Computed values

transition state of the gas-phase protolysis MoHCp(CO)3 + HCl → MoCpCl(CO)3 + H2, singlet path by ωB97X-D3(BJ) → Mo-H distance (breaking bond) 2.16 Å, Mo-H Mayer bond order (breaking bond) 0.17, H-Cl distance (breaking bond) 1.94 Å, H-Cl Mayer bond order (breaking bond) 0.14, Mo-Cl distance (forming bond) 3.03 Å, Mo-Cl Mayer bond order (forming bond) 0.42
monolayer boron phosphide on a polar monolayer of CuInP2Se6, 2×2 on 1×1 cells, the polar layer strained to fit, the polar layer's dipole towards boron phosphide, which lies on its side with the Cu by rev-vdW-DF2 (remark: not checked against measurements) → valence band offset (boron phosphide's edge minus the polar layer's) 0.130 eV, valence band edge of boron phosphide relative to the vacuum below the polar layer -5.751 eV, conduction band offset (boron phosphide's edge minus the polar layer's) 0.046 eV, conduction band edge of boron phosphide relative to the vacuum below the polar layer -4.893 eV
the aqueous equilibrium [Ge(C3H2O4)(OH)4]²⁻ + C3H4O4 ⇌ [Ge(C3H2O4)2(OH)2]²⁻ + 2 H2O, ligand, in any protonation state: malonate by ωB97M-V/C-PCM//B3LYP-D4 with no outer waters (remark: not checked against measurements, and ωB97M-V/SMD's mean absolute error on binding constants is 9.3 log units) → log10 of the equilibrium constant at 25 °C 10.3
2D α-In₂Se₃-like GaInS₂Se with the bottom-to-top atomic sequence S-Ga-Se-In-S, the polar form is the one with its fourfold metal below, uniform polarization reversal at fixed lattice by DFT-LDA (remark: not checked against measurements) → switching barrier (from the polar form) 326.21 meV per 5-atom cell, switching barrier (back from the reversed form) 13.17 meV per 5-atom cell
amorphous InGaZnO₄ with a surface OH density of 6.9 nm⁻², band of the bend of OH bonded to Ga and In (the lower in wavenumber of 2 such; one mode per cell) at the reacting site before the step O-GaMe2* + H2O → O-GaMe(OH)* + CH4 (earlier: GaMe3 binds at O-H and loses Me as CH4), 1.2 nm² cell by r2SCAN+rVV10 (remark: such values missed their lab check in r2SCAN+rVV10; one small patch, and a learned potential made the glass) → harmonic wavenumber 783 cm-1, harmonic wavenumber with D in place of H 568 cm-1
amorphous TiSi2O6, one CH4 molecule, at one cell's bottleneck, in a ring of 1 Ti, 5 Si and 6 O atoms, centred 1.81 Å from the nearest atom of the undisturbed glass, closest contact H to O 2.07 Å, at the transition state by r2SCAN+rVV10 (remark: a learned potential made the glass) → harmonic wavenumber of the guest with the glass held still (highest mode) 3310 cm-1, harmonic wavenumber of the guest with the glass held still (2nd highest mode) 3240 cm-1, harmonic wavenumber of the guest with the glass held still (3rd highest mode) 3160 cm-1, harmonic wavenumber of the guest with the glass held still (4th highest mode) 3040 cm-1, harmonic wavenumber of the guest with the glass held still (5th highest mode) 1590 cm-1, harmonic wavenumber of the guest with the glass held still (6th highest mode) 1570 cm-1
GaN (P63mc), recoiling Ga atom, wurtzite structure, bonded to 4 N, 192-atom cell at 0 K, kicked along [-0.52 1 -0.48 0.13], 41° from pointing at a bonded neighbour, on a line that passes 0.5 Å from the Ga atom 3.2 Å ahead, one trajectory after a recoil of 46.9 eV by r2SCAN molecular dynamics → time of the highest potential energy 114.7 fs, distance of the struck atom from its site (at the highest potential energy) 2.69 Å, closest Ga-Ga approach in the cell 1.52 Å, closest Ga-N approach in the cell 1.51 Å, closest N-N approach in the cell 1.25 Å
amorphous In-Ga-Zn oxide (In:Ga:Zn = 5:1:6), O atom (neighbours Zn at 1.95 Å (which has 4 O), Zn at 1.98 Å (4 O), In at 2.13 Å (5 O), Zn at 2.21 Å (4 O); 2.35 Å from the defect) at an O vacancy (charge +2; the missing O was bonded to 2 In and 2 Zn; nearest metals In at 2.2 Å, Zn at 2.5 Å, Zn at 2.5 Å, Zn at 2.9 Å and Zn at 3.2 Å) by r2SCAN with a full core hole (remark: such values missed their lab check; a learned potential made the glass; includes a lasting rearrangement of the glass) → shift of the onset of the O K-edge absorption (relative to the same atom without the defect) -0.43 eV, shift of the centroid of the O K-edge absorption (relative to the same atom without the defect) -0.59 eV
the reactant complex of the gas-phase protolysis SiF4 + (CH3)2NNH2 → SiF3NHN(CH3)2 + HF, singlet by ωB97X-D3(BJ) → Si-F distance (bond that the reaction breaks) 1.61 Å, Si-F Mayer bond order (bond that the reaction breaks) 1.04, H-N distance (bond that the reaction breaks) 1.02 Å, H-N Mayer bond order (bond that the reaction breaks) 0.98, Si-N distance (bond that the reaction forms) 2.07 Å, Si-N Mayer bond order (bond that the reaction forms) 0.65
HfZrO4 (Pc), Al on Zr's site next to Ta on Hf's site, polar orthorhombic phase, Hf and Zr in alternate (001) planes, charge +1, spin 1/2, about C1 symmetry, nucleus: Al with 6 O at 1.92 to 1.98 Å, part of the defect, 1.96 Å from the atom with the most spin by DD-PBE0 on HSE06 geometries (remark: a lower, rearranged state exists) → quadrupole coupling eQVzz/h of ²⁷Al 3.19 MHz, net spin on the atom (in its Voronoi cell) -0.008 electrons
Si₂CN₄ (Aea2), Ca(Si) center, with the pure elements as reservoirs by rev-vdW-DF2 with HSE06 band edges (remark: not converged with the cell's size; not checked against measurements) → formation energy with Fermi level in mid gap 1.50 eV, most stable charge with Fermi level in mid gap -2 e
free-standing rutile (P42/mnm) TiO₂(101) slab with 6 cation layers, 2×1 cell, with 1 × (3 O replaced by 2 N) on each face per 50 Å² cell by one-shot HSE06 on r2SCAN+rVV10 orbitals and geometries (remark: not checked against measurements; the k-mesh can miss a band edge) → ionisation energy (mean of both faces) 7.86 eV
AlSb, S(Sb) center, charge +1, no free-carrier scattering, 1e20 defects/cm³ by r2SCAN + T-matrix and Boltzmann transport (remark: this method missed its lab check on dopants that give free carriers) → mean phonon-defect scattering rate from the mass change alone (0.5 THz) 0.035 ns⁻¹, mean phonon-defect scattering rate from the mass change alone (1 THz) 0.58 ns⁻¹, mean phonon-defect scattering rate from the mass change alone (1.5 THz) 3.7 ns⁻¹, mean phonon-defect scattering rate from the mass change alone (2 THz) 15 ns⁻¹, mean phonon-defect scattering rate from the mass change alone (3 THz) 75 ns⁻¹
amorphous Ga-Zn oxide (Ga:Zn = 5:1), O atom (bonded to 2 Ga and 1 Zn at 1.83 to 1.94 Å), defect-free, quenched sample 4 by r2SCAN with semicore states (remark: such values missed their lab check; a learned potential made the glass) → quadrupole coupling C_Q of ¹⁷O 4.81 MHz
α-quartz SiO₂ (P3₂21), S(O)-Zr(Si), net spin 1 μB at charge +3 and 0 μB at charge +2, in a metastable form at charge +3 by HISS (remark: it has rearranged away from the named sites; an unsure charge correction; such values missed their lab check) → vertical emission energy if radiative (electron capture at charge +3) 7.04 eV, vertical photoionization energy (hole release from charge +3) 1.94 eV
reaction Cu(P(CH3)3)(acac)* → Cu(P(CH3)3)* + acac* on Al-terminated θ-CuAl2(001) precovered with 5.5 CH3 per nm², 1.83 nm² cell, acac: acetylacetonate by rev-vdW-DF2 (remark: this method missed its lab check on clean surfaces' barriers; the surface itself rearranges; the layer rearranges into a higher form than its reference, and a lower one may exist; only an estimate, as no saddle converged) → energy of the transition state relative to the gas-phase reactant -2.80 eV
Mn_4 on clean GaAs(110), lowest form found, unreacted with the surface by rev-vdW-DF2 (remark: the same calculation in r2SCAN+rVV10 missed its lab check; may include a change of the surface itself; an atom lies within the surface; includes a change of depth between the clusters; rests on an intact structure that is metastable against reacting with the surface; the flat form isn't level) → energy to detach one atom as an isolated adatom 0.73 eV
MoB (I41/amd) by RPBE + Boltzmann transport (remark: the same calculation in r2SCAN missed its lab check) → electron mean free path at 295 K, as ρλ over the phonon-limited resistivity (along a) 7.07 nm, electron mean free path at 295 K, as ρλ over the phonon-limited resistivity (along c) 7.87 nm, current-weighted electron mean free path at 295 K (along a) 7.65 nm, current-weighted electron mean free path at 295 K (along c) 8.28 nm
HfO₂(100) surface (P4₂/nmc), tetragonal structure, 17.9 Å slab, relaxed in the 1×1 cell, cut between atomic planes 1.79 Å apart, with Hf and O outermost on both sides by r2SCAN meta-GGA (remark: may depend on the slab's thickness; may be a surface state) → depth of the highest filled level below the vacuum level 5.81 eV
amorphous multicomponent oxide with In, Ga and Zn cations in a mole ratio of 3:2:1, In atom (bonded to 5 O; to 6 O without the defect; 2.39 Å from the defect) at an O vacancy with one H 2.3 Å away (charge -1; as H on metal; the missing O was bonded to 2 In and 2 Ga; the metals nearest to the vacant site are In at 1.8 Å, Ga at 2.2 Å, In at 2.4 Å, Ga at 2.4 Å and In at 2.8 Å) by r2SCAN meta-GGA (remark: not checked against measurements; a learned potential made the glass; metals trap two of the electrons, and in HSE06 such forms are almost never as stable as charge +1; without the cell's charged background, about 0.2 eV higher per unit of positive charge; with the core hole its sign may differ) → initial-state In 1s binding-energy shift (relative to its element's mean in the defect-free film) 0.69 eV, initial-state In 1s binding-energy shift (relative to the same atom without the defect) 0.54 eV
originally adsorbate-free Si(111) in the (2×2) adatom/rest-atom reconstruction, with 15.6 F nm⁻² added by adsorption, 1.53 nm² cell by r2SCAN+rVV10 (remark: a rebuilt layer, which a real surface needn't reach; this method missed its lab check on level shifts) → highest occupied level of the slab's upper half (relative to vacuum) -6.87 eV, lowest unoccupied level of the slab's upper half (relative to vacuum) -5.30 eV
Cu(100) surface, no adsorbates or surface termination groups, reaction Ti(NMe2)4 → Ti(NMe2)3* + NMe2* (dissociative adsorption), 1.01 nm² cell by r2SCAN+rVV10 (remark: this method missed its lab check on barriers; crowded by its periodic images) → activation barrier (from the adsorbed state) 0.53 eV, transition-state energy (relative to the separated reactants) -1.31 eV, reverse barrier 0.06 eV, overall barrier (largest rise from any state to a later one) 0.53 eV
the gas-phase protolysis Ga(C2H5)3 + CH3C(O)OH → Ga(CH3C(O)O)(C2H5)2 + C2H6 by ωB97X-D3(BJ) → reaction entropy at 298 K and 1 bar -36.8 J/(mol K), zero-point contribution to the reaction enthalpy 3.2 kJ/mol
amorphous indium gallium oxide with an atomic In:Ga ratio of 1:2, Ga atom (bonded to 4 O; 2.86 Å from the defect) at an O vacancy (charge +2; the missing O was bonded to 2 In and 1 Ga; nearest metals Ga at 2.1 Å, In at 2.2 Å, In at 2.4 Å, Ga at 2.9 Å and Ga at 3.4 Å) by LAK on r2SCAN geometries (remark: such values missed their lab check; a learned potential made the glass) → quadrupole coupling C_Q of ⁷¹Ga -14.3 MHz